compound	space group	system	method	energy of the spin-disordered state relative to the magnetically ordered state [meV per spin]	local magnetic moment ratio m$_{disordered}$/m$_{ordered}$ [%]	pressure of the spin-disordered paramagnetic state relative to the magnetically ordered state [GPa]
LiNi9O10	P-1	transition: Curie	r²SCAN	64	102	1.2